{"compound": "C substituting for Si at the (114)[1-10] symmetric tilt grain boundary in C11b WSi2", "system": "substituting on the most compressed Si site, one solute atom per 0.82 nm²", "method": "DFT-r2SCAN", "remark": "not checked against measurements; the solute relaxes over 1 Å off that site", "impurity segregation energy with respect to a substitutional lattice site in bulk WSi2 (negative if bound) [eV]": -2.28}